Simulation summary

Q: What does DFT-r2SCAN give for the (0001) facet of C40 niobium disilicide (P6_422) (8.8 Å film)?
A: The surface energy is 2.4 J/m2.

Q: What does PET-OMAD-S (machine-learned potential) give for the (100) facet of monoclinic aluminum orthoniobate (5.8 Å film)?
A: The surface energy is 0.7 J/m2.

Task: estimate the PBE+D3(BJ) result for the (100) facet of tetragonal Ga3AsSb2 (I-4m2) (4.2 Å film).
Answer: electron affinity 4.0 eV

Task: estimate the HSE06@PBE result for the (11-20) facet of trigonal InGaAlN3 (P3m1) (4.9 Å film).
Answer: electron affinity 4.2 eV

Task: estimate the SevenNet-l3i5 (machine-learned potential) result for YAlF6 (P4/mmm) (remark: doubtful: the cell and its end members may not have kept one structure).
Answer: energy of mixing from YF3 and AlF3 in the Pm-3m structure 72.64 meV/atom

Q: What does DFT-HSE06 give for corundum-type diindium trioxide?
A: The computed band gap is 2.7 eV.
Experiment gives In2O3 (R-3c) an optical gap of 3.7 eV (corundum (α)).

Q: What does DFT-PBE give for an O-for-N substitution (next to 4 Hf, 1 Ti and 1 Zr) in tetragonal HfZrTiN3 (I4mm) (6.67% O)?
A: The lattice constant a is 3.171 Å, the lattice constant c is 13.49 Å, the mean distance from the doped site to its 6 nearest neighbours is 2.335 Å and the change in volume per atom is 0.209 %.

Q: What does r²SCAN+rVV10 give for the (11-20) facet of trigonal NiTeSe (P3m1) (3.7 Å film)?
A: The electron affinity is 4.3 eV.

Task: estimate the DFT-HSE06 result for an As-for-Se substitution (next to 3 Sb) in a sheet of GeSb2Se4 (under +2.4% of biaxial strain in its plane, 6.25% As).
Answer: computed gap between filled and empty levels 0.000 eV and largest spin moment on one atom 0.101 μB

Q: What does PET-OMAD-S (machine-learned potential) give for tetragonal NbRuAl2 (I-4m2)?
A: The volume is 15 Å³/atom.

Task: estimate the r²SCAN+rVV10 result for trigonal ordered SnBr0.5I1.5 (P3m1).
Answer: computed widest gap near the Fermi level 1.914 eV and computed gap between filled and empty levels 1.914 eV

Q: What does DFT-r2SCAN give for a P-for-C substitution (next to 6 Mo) in trigonal NbMo3C2N2 (P3m1) (1 in 8)?
A: The lattice constant a is 2.930 Å, the lattice constant c is 11.54 Å, the mean distance from the doped site to its 6 nearest neighbours is 2.337 Å and the change in volume per atom is 2.797 %.

Q: What does DFT-PBE give for the (110) facet of chalcopyrite copper thiogallate (5.7 Å film)?
A: The mean distance to the nearest neighbour is 2.266 Å, the distance between the film's outermost nuclei is 4.358 Å and the shortest distance between two atoms is 2.227 Å.

Task: estimate the SevenNet-l3i5 (machine-learned potential) result for ThCr2Si2-type BaPd2As2 (I4/mmm).
Answer: energy of formation -0.8 eV/atom

Task: estimate the DFT-PBE result for a Cu-for-Zn substitution (site 3 of 4) in trigonal MgZn2O3 (P3m1) (25% Cu) (remark: doubtful).
Answer: net spin moment of the cell 0.358 μB and largest spin moment on one atom 0.213 μB

Q: What does EAM (force field) give for cubic Co4AlFe3 (Im-3m)?
A: The volume is 12 Å³/atom.

Task: estimate the DFT-PBEsol result for a Li-for-Ni substitution (9-fold site) in trigonal YNiAl (P31m) (1 in 9).
Answer: substitution energy 1.3 eV

Q: What does PBE+D3(BJ) give for an ultrathin sheet of rhombohedral BiSbSeTe2 (R3m) (2 layers) (remark: doubtful)?
A: The ionization energy is 5.0 eV.

Task: estimate the DFT-PBEsol result for Sc2InGaO6 (R3).
Answer: energy of formation -2.7 eV/atom

Q: What does DFT-PBE give for the (11-20) facet of δ-tungsten mononitride (P-6m2) (10.0 Å film)?
A: The surface energy is 1.7 J/m2.

Task: estimate the DFT-PBE result for the (11-20) surface of rhombohedral Bi (R-3m) (11.3 Å film) (remark: doubtful).
Answer: density of states within about 0.2 eV of the Fermi level 0.108 states/eV per atom

Q: What does SevenNet-l3i5 (machine-learned potential) give for the (100) facet of tetragonal Li3PS2Se2 (P-42_1m) (15.4 Å film)?
A: The surface energy is 0.2 J/m2.

Q: What does DFT (LDA) give for the (100) facet of tetragonal hafnium(IV) oxide (P4_2/nmc) (5.4 Å film)?
A: The ionization energy is 5.0 eV.

Q: What does optB88-vdW give for tetragonal VCo3N (P4/mmm)?
A: The net moment is 0.5 μB/atom.

Task: estimate the LAK result for orthorhombic SrPb2BaHF7 (Amm2) (remark: doubtful: it includes the strain energy of another functional's geometry).
Answer: energy of mixing from Sr3BaHF7 and Pb3BaHF7 in the Amm2 structure -11.40 meV/atom

Task: estimate the DFT-PBEsol result for the (110) facet of tetragonal CoAgAl2 (P4/mmm) (6.0 Å film).
Answer: mean distance to the nearest neighbour 2.515 Å, distance between the film's outermost nuclei 4.143 Å and shortest distance between two atoms 2.372 Å

Task: estimate the DFT-PBE result for the (11-20) surface of Ga3As2Sb (P3m1) (4.2 Å film).
Answer: surface energy 0.4 J/m2

Q: What does DFT (LDA) give for an ultrathin sheet of 2H-molybdenum(IV) telluride (4 layers)?
A: The cleavage energy is 0.2 J/m2.

Q: What does r²SCAN+D3(BJ) give for a C-for-Ga substitution in β-gallium monoselenide (1 in 16) (remark: doubtful)?
A: The substitution energy is 5.1 eV.

Task: estimate the DFT-r2SCAN result for the (110) facet of alpha-elemental tin (4.7 Å film, hydrogen-capped).
Answer: ionization energy 5.0 eV

Q: What does DFT-PBE give for a neutral Ge-on-Zr antisite (site 2 of 2) in Zr2GeSiO8 (I-4) (24-atom cell, from the pure elements)?
A: The defect formation energy is 8.3 eV.

Task: estimate the DFT-PBEsol result for the (001) surface of monoclinic ZrO2 (P21/c) (5.2 Å film).
Answer: electron affinity 3.2 eV
Measurements on ZrO2 (phase not stated) find an electron affinity of 2.5 eV.